DFT results

Q: What does PET-MAD-S 1.6 (machine-learned potential) give for C4Nb7Mo [P3m1]?
A: The formation enthalpy is -0.55 eV atom⁻¹.

Task: estimate the DFT-HSE06 result for TiCu2 [Cmcm, #63].
Answer: formation enthalpy -0.06 eV atom⁻¹

Q: What does DFT-HSE06 give for W2RuPt [Cmmm, #65]?
A: The formation enthalpy is -0.14 eV atom⁻¹.

Task: estimate the PET-OMAD-S (machine-learned potential) result for AuGeSiP3 [Cm, #8].
Answer: formation enthalpy -0.11 eV atom⁻¹

Q: What does DFT-HSE06 give for MgCrO2 [P4/mmm, #123] (remark: not the ground state; doubtful: it relaxed to a cell whose proportions differ from the given one's by over 8%)?
A: The formation enthalpy is -2.19 eV atom⁻¹.

Task: estimate the DFT-HSE06 result for SrSb2HfO6 [R3, #146].
Answer: formation enthalpy -2.25 eV atom⁻¹

Task: estimate the vdW-DF3-opt1 result for IrPd2Al4 [Cmmm, #65] (remark: doubtful: it includes the strain energy of another functional's geometry).
Answer: formation enthalpy -0.80 eV atom⁻¹

Task: estimate the AM05 result for AgLaSn [I4/mmm] (remark: doubtful: it includes the strain energy of another functional's geometry).
Answer: formation enthalpy -0.51 eV atom⁻¹

Q: What does AM05+SOC give for Ba2RuRhGe2 [P-4m2, #115] (remark: doubtful: it includes the strain energy of another functional's geometry)?
A: The formation enthalpy is -0.56 eV atom⁻¹.

Task: estimate the DFT-r2SCAN result for Nb4C3N [Cmmm, #65].
Answer: formation enthalpy -0.83 eV atom⁻¹

Task: estimate the vdW-DF-cx result for SbRuO3 [R3c, #161].
Answer: formation enthalpy -1.07 eV atom⁻¹

Task: estimate the PET-OMAD-S (machine-learned potential) result for Li6YLuSb4 [C2/m].
Answer: formation enthalpy -0.80 eV atom⁻¹

Q: What does DFT-r2SCAN give for Rb2NaNbO4 [I-42m, #121]?
A: The formation enthalpy is -2.28 eV atom⁻¹.

Task: estimate the DFT-r2SCAN result for GaPbIO6 [P312].
Answer: formation enthalpy -1.11 eV atom⁻¹

Task: estimate the DFT-r2SCAN result for PdPtNiSi3 [R3m].
Answer: formation enthalpy -0.39 eV atom⁻¹

Task: estimate the DFT-PBEsol result for MoSiB4 [Immm].
Answer: formation enthalpy 0.03 eV atom⁻¹

Task: estimate the PET-OMat-S (machine-learned potential) result for CaHfSb [P4/nmm, #129].
Answer: formation enthalpy -0.66 eV atom⁻¹

Task: estimate the DFT-HSE06 result for HfTi3CN3 [Pm-3m, #221].
Answer: formation enthalpy -1.63 eV atom⁻¹

Task: estimate the DFT-PBEsol result for Ca3Mg2Cu2As4 [P-3m1, #164].
Answer: formation enthalpy -0.87 eV atom⁻¹

Task: estimate the DFT-r2SCAN result for Ag4Sn [I4/m, #87].
Answer: formation enthalpy 0.03 eV atom⁻¹

Task: estimate the WC result for IrAsO4 [I41md, #109] (remark: doubtful: it includes the strain energy of another functional's geometry).
Answer: formation enthalpy -0.92 eV atom⁻¹

Task: estimate the PET-OMat-S (machine-learned potential) result for Cd2MgS2Te [P3m1, #156].
Answer: formation enthalpy -0.76 eV atom⁻¹

Task: estimate the BEEF-vdW result for Na2Cu2TiTe4 [C2/m, #12].
Answer: formation enthalpy -0.54 eV atom⁻¹

Q: What does r2SCAN+D3(BJ)-ATM give for Cu3AsO2Se2 [C2, #5]?
A: The formation enthalpy is -0.43 eV atom⁻¹.

Q: What does vdW-DF2 give for Y4SnN2S [P-6m2, #187]?
A: The formation enthalpy is -1.58 eV atom⁻¹.

Q: What does r2SCAN+SOC give for Sr4P3N [Cm, #8]?
A: The formation enthalpy is -0.93 eV atom⁻¹.

Task: estimate the DFT (LDA) result for KAlS2 [I-42d, #122].
Answer: formation enthalpy -1.38 eV atom⁻¹

Q: What does DFT-r2SCAN give for ordered Ga0.25Al0.25In0.5Sb0.25As0.75 [Pmm2, #25]?
A: The formation enthalpy is -0.39 eV atom⁻¹.

Task: estimate the DFT-r2SCAN result for Si3Ge2Sn [P3m1, #156].
Answer: formation enthalpy 0.09 eV atom⁻¹

Q: What does DFT-r2SCAN give for ScCo2Zr [Fm-3m]?
A: The formation enthalpy is -0.38 eV atom⁻¹.

Q: What does DFT (LDA) give for ordered Cd2Se0.5S0.5Po [I-4, #82]?
A: The formation enthalpy is -0.30 eV atom⁻¹.

Task: estimate the r2SCAN+rVV10 result for ordered W0.5Mo0.5Si1.25Ge0.75 [I4mm, #107] (remark: doubtful: it includes the strain energy of another functional's geometry).
Answer: formation enthalpy -0.24 eV atom⁻¹